First-principles data

Crystal	Space group	Functional	E_form [eV atom⁻¹]
ZnCd2BeSe4	R3m	SOGGA	-0.5
K2GeH6	Fm-3m	RPA@r2SCAN	0.0